Computed values

HfGe3O8 in P2 by PBEsol => median ħω of optical transitions 9.365 eV, mixing energy relative to GeO2 and HfO2 in the Pbcn structure 33.94 meV atom⁻¹